Calculated properties

TaWO4 (Cmmm), (010) surface, 7.0 Å film
functional: DFT-PBEsol
electron work function: 5.23 eV

(111)-oriented cubic tellurium surface (Pm3̄m, no. 221), slab thickness = 7.3 Å
functional: DFT (r2SCAN)
electron work function: 4.68 eV
measured: Te (A8, P3121): work function 4.76 eV (photoelectric)

(010)-oriented orthorhombic ZrHf₃O₈ surface (Cmmm, no. 65), slab thickness = 3.5 Å
functional: DFT (LDA)
electron work function: 5.92 eV

lautite (CuAsS), (001) surface plane, slab thickness = 10.9 Å
functional: DFT-PBEsol
electron work function: 4.84 eV

tetra-auricupride (AuCu), (110) surface plane, slab thickness = 8.0 Å
functional: DFT-PBEsol
electron work function: 5.01 eV

palladium monogermanide, (001) surface slab, thickness ≈ 10 Å, Si substituted for the outermost Ge
functional: DFT-PBE
electron work function: 4.57 eV

(100)-oriented rutile tungsten dioxide surface (P4₂/mnm, no. 136), slab thickness = 15.0 Å
functional: AM05
electron work function: 5.79 eV
measured: WO2 (P21/c): work function 4.95 eV

gallium bismuthide, (110) surface slab, thickness ≈ 11 Å, Sb substituted for the outermost Bi
functional: DFT-PBEsol
electron work function: 4.34 eV